Simulation summary

interstitial hydrogen just below the ruthenium (10-10) surface, adsorbate density 10.1 H nm⁻² (7/cell), lowest-energy position of the weakest-bound atom for depths from 2.15 to 4.3 Å, remaining adsorbates on the surface
functional: rev-vdW-DF2
height of H above the clean surface's top atoms: -3.81 Å
distance from H to the nearest Ru: 1.92 Å
distance from H to the nearest other H of the layer: 5.05 Å
Bader charge of H: -0.17 e